CoNiPd (No. 156); DFT (PBEsol); bulk modulus 217 GPa
Ba3In2O6(101) surface (No. 139), slab thickness = 12.3 Å; DFT (PBEsol); surface energy γ 0.69 J m⁻²
CaGa2P2 (P63/mmc); DFT (PBE); cell parameter a 3.871 Å; unit-cell edge length c 16.54 Å [experimental value: a = 3.824, c = 16.393 Å (hexagonal, single crystal, 200 K)]
1T-Te2V (No. 164), two-dimensional (2D) nanosheet, 1L; PBE+D3(BJ); ΔH_f -0.16 eV per atom
KLiNb2O6 (R3); SevenNet-0 (machine-learned potential); ΔH_f -2.45 eV per atom
NbSnS4 (P2/m), neutral S vacancy (next to 2 Nb and 1 Sn), 24-atom cell, from the pure elements; SevenNet-0 (machine-learned potential) (remark: doubtful: it includes the strain energy of another functional's geometry); defect formation enthalpy ΔH_f 1.58 eV
HfZrSi2O8 (I-4m2), Al substituting for Si (site 2 of 2), 1 in 6; SevenNet-l3i5 (machine-learned potential); substitutional energy 2.37 eV
B3LiMg4N6 (No. 229); HSE06@PBE; computed band gap E_g 2.45 eV
InS, two-dimensional (2D) nanosheet; DFT (PBEsol); valence band maximum below the vacuum level 6.42 eV
AsIn3N2(100) surface (No. 44), slab thickness = 5.6 Å; DFT (PBEsol); valence band maximum below the vacuum level 5.03 eV
In2SeS (R3m), sheet, 4 layers; HSE06@PBE; computed band gap E_g 1.36 eV
ordered InP0.2As0.8 (No. 8); r2SCAN meta-GGA; cell parameter a 7.431 Å; b lattice parameter 4.291 Å; unit-cell edge length c 17.69 Å
AgO4Re(001) surface (No. 88), slab thickness = 14.5 Å; BLYP; valence band maximum below the vacuum level 7.32 eV
BiSbTe3 (No. 160), two-dimensional (2D) nanosheet, layer count 3; PBE+D3(BJ); electron effective mass m* 0.09 m_0
CNZr2 (No. 187), S replacing N, 1/8 substitution; DFT (PBEsol); density of states N(E) averaged over approximately E_F ± 0.4 eV 0.261 states/eV per atom
ordered In0.5Ga0.5S0.5Se0.5, neutral S monovacancy in a sheet, calculated in a cell of 36 atoms; HSEsol (remark: doubtful); electron affinity (EA) 4.25 eV
WMo3S3Te5 (Cm), neutral Mo vacancy (site 3 of 3), 24-atom cell, from the pure elements; rev-vdW-DF2 (remark: doubtful: it includes the strain energy of another functional's geometry); defect formation enthalpy ΔH_f 4.40 eV
NiW4 (No. 69); DFT (PBEsol); V/N 14.7 Å^3/atom
C (Fd-3m); non-SCC DFTB (tight binding); computed widest DOS gap near the Fermi level E_F 7.756 eV; computed energy of the lowest unoccupied state relative to the highest occupied state 7.756 eV [experimental value: band gap = 5.4 eV (diamond, 298 K)]
rhombohedral Bi; PBE+D3(BJ) (remark: doubtful); density of states N(E) averaged over approximately E_F ± 0.2 eV 0.046 states/eV per atom
CrCsS2(11-20) surface (No. 166), slab thickness = 7.3 Å; HSE06 hybrid DFT; valence band maximum below the vacuum level 3.78 eV
zinc-blende AlP (F-43m), (110) surface, 7.8 Å film; RPBE+D3; surface energy γ 1.06 J m⁻²
CSi2(110) surface (No. 74), slab thickness = 7.6 Å; DFT (PBEsol); mean NN distance 1.785 Å; film thickness (nucleus to nucleus) 7.026 Å; minimum nearest-neighbour distance 1.500 Å
Hf2CN (C2/m), (100) surface, 4.9 Å film; DFT (PBEsol); computed band gap E_g 0.00 eV